- α-Al₂O₃, F atom occupying an O lattice site next to a F atom occupying an O lattice site (F_O–F_O), charge -1, spin 1/2, about C1 symmetry, nucleus: Al with 1 F at 1.89 Å and 2 O at 1.89 to 1.93 Å, with the most spin: r²SCAN on HSE06 geometries (remark: this charge is never the stable one) quadrupole coupling eQVzz/h of ²⁷Al 13.3 MHz, net spin on the atom (in its Voronoi cell) 0.244 electrons